## wurtzite gallium nitride, germanium-vacancy pair (Ge$_{Ga}$–Va$_{Ga}$), total magnetic moment 2 μB for q = 0 and 1 μB for q = -1
DD-r2SCAN results
remark: the carrier changes its orbital on the way; such barriers missed their lab check, and real ones can be far lower
Marcus barrier for conduction-band electron capture by the 0 charge state: 0.71 eV
E$_{b}$ (Marcus), hole capture, q = -1: 0.53 eV

## clean Rh(111) surface, surface Rh atom (bonded to 9 Rh, and to Cl of the adsorbate; level with the adsorbate-free surface's top heavy atom; one of 6 alike) beside intact adsorbed WCl6, 1.01 nm⁻² coverage
r2SCAN on r2SCAN+rVV10 geometries results
remark: at best metastable, as a reacted form is lower
atoms-in-molecules (AIM) charge on Rh in the ground state: 0.07 e
final-state Bader charge of Rh, including the core-hole charge: -0.06 e
full span of initial-state Rh 3d5/2 XPS shifts within the set of like atoms (highest − lowest): 0.14 eV

## TaC [Fm-3m], S migration by the interstitial mechanism, at rest S takes a site of C and pushes that atom out
RPBE + harmonic transition-state theory on rescaled r2SCAN geometries and vibrations results
remark: not checked against measurements; the small cell strains the interstitial, raising its energy; the small cell strains the saddle, raising its energy; most of the impurity would be trapped at vacancies, so a measured diffusivity would be lower
base-10 logarithm of the diffusivity D (m²/s) at 100 °C: -44.9
base-10 logarithm of the diffusivity D (m²/s) at 400 °C: -28.1
base-10 logarithm of the diffusivity D (m²/s) at 800 °C: -20.3
diffusion activation energy Q (from the slope of the Arrhenius plot at 400 °C): 2.79 eV
log10 D$_{0}$ (D$_{0}$ in m²/s, T = 400 °C): -7.3

## amorphous InGaZnO$_{4}$ surface with 6.9 OH groups per nm², band of the bend of OH bonded to two Zn (mixed with the bend of OH bonded to Ga and In; the lower in wavenumber of 2 such; one mode per cell) at the reacting site before the step O-SiH2(NEt2)* + H2O → O-SiH2(OH)* + HNEt2 (earlier: SiH2(NEt2)2 binds at O-H and loses NEt2 as HNEt2), cell covering 1.2 square nanometres
r2SCAN+rVV10 results
remark: one small patch, and a learned potential made the glass
contrib. of named motion to band: 59 %

## oxygen interstitial (O_i) in amorphous In-Zn oxide with In:Zn = 1:3, at a site where it rests at charge 0 as a peroxide ion, with O bonded to Zn at 1.94 Å, Zn at 2.08 Å, Zn at 2.15 Å, and O bonded to Zn at 1.99 Å, Zn at 2.14 Å, Zn at 2.29 Å, Fermi level at the conduction band minimum, against ½O2
DFT (r2SCAN) results
remark: a learned potential made the glass; not checked against measurements, and a related check on crystals missed; one site in one model; includes a lasting rearrangement of the glass
defect formation energy E^f[X^q] for q = -2: -0.15 eV

## OH-terminated bixbyite In$_{2}$O$_{3}$(111) with a bridging OH density of 3.4 nm⁻², C atom (in C8H25HfN4; bonded to 3 H and N; one of 8 alike) of reacted Hf(NMe2)4 (turned into C8H25HfN4 (with H from the slab, on In and O)), 0.56 nm⁻² coverage
PBEsol ΔSCF on r2SCAN+rVV10 geometries results
remark: not checked against measurements; other products may be lower
core-level C 1s binding-energy shift relative to C bonded to 3 H and N in gaseous Hf(NMe2)4, a mean over 8 such atoms: -1.05 eV

## bare TiN(100) surface, surface Ti atom (bonded to 5 N, and to Cl of the adsorbate; 0.1 Å below the adsorbate-free surface's top heavy atom; one of 2 alike) beside the adsorbed product of the step TiCl3* → TiCl2* + Cl* (earlier: TiCl4 dissociates at its bond to Cl), 0.86 nm⁻² coverage
r2SCAN ΔSCF on r2SCAN+rVV10 geometries results
remark: its lab check passed, but had no case like this; its calibration, in a metal, may not carry over; the product may have lower forms
binding energy of the Ti 2p3/2 photoemission line (zero at the Fermi level, calibrated using one measured line): 454.85 eV

## amorphous In-Ga-Zn oxide (In:Ga:Zn = 1:3:2), O atom (bonded to 2 In and 2 Ga; to 1 In and 2 Ga without the defect; 3.43 Å from the defect) at an O vacancy (charge +2; the missing O was bonded to 3 Ga and 1 Zn; nearest metals Ga at 2.1 Å, Ga at 2.3 Å, Ga at 2.3 Å, Zn at 2.4 Å and Ga at 3.0 Å)
LAK on r2SCAN geometries results
remark: such values missed their lab check; a learned potential made the glass
¹⁷O NMR quadrupolar coupling parameter C_Q: 3.67 MHz

## alpha-quartz silica, aluminum-gallium pair (Al$_{Si}$–Ga$_{Si}$), charge -1, spin 1/2, about C1 symmetry, nucleus: Si with 4 O at 1.58 to 1.63 Å, 3.67 Å from the atom with the most spin
PBEsol on HSE06 geometries results
atomic spin population (Voronoi partitioning): 0.000 electrons

## amorphous In-Ga mixed oxide with a molar In-to-Ga ratio of 2:1, In atom (neighbours O at 2.13, 2.16, 2.19, 2.22, 2.25 and 2.37 Å; nearest metal In at 3.26 Å; 2.53 Å from the defect) at interstitial H (charge +1; as a hydroxyl; nearest metals In at 2.5 Å, In at 2.7 Å, In at 2.7 Å, In at 2.8 Å and In at 2.9 Å)
HSE06 ΔSCF on r2SCAN geometries results
remark: not checked against measurements; a learned potential made the glass; without the cell's charged background, about 0.2 eV higher per unit of positive charge
indium 3d core-level binding energy minus its mean value in the film without defects: 0.50 eV

## amorphous oxide with a metal composition of In:Ga:Zn = 1:4:1, Ga atom (neighbours O at 1.84, 1.85 and 1.99 Å; H at 1.56 Å; nearest metal Ga at 2.99 Å; 1.56 Å from the defect) at an O vacancy holding two H (charge 0; as two H on metals; the missing O was bonded to 2 Ga and 1 Zn; nearest metals Ga at 1.8 Å, Ga at 2.4 Å, Zn at 2.6 Å, Ga at 3.0 Å and Ga at 3.6 Å)
DFT (r2SCAN) results
remark: not checked against measurements; a learned potential made the glass; includes a lasting rearrangement of the glass; with the core hole its sign may differ
initial-state Ga 1s core-level binding energy shift relative to the Ga average in the defect-free film: -0.18 eV
Ga 1s BE shift (initial state only, same atom, defective minus pristine): -0.32 eV

## niobium nitride (NbN) [#187], diffusion of interstitial zinc
DFT (r2SCAN) results
remark: not checked against measurements
E$_{m}$ in the (001) plane: 3.30 eV
upper bound on the barrier to 3D long-range migration, E$_{m}$: 4.15 eV
highest saddle-point energy along the Zn diffusion path relative to bulk Zn: 11.55 eV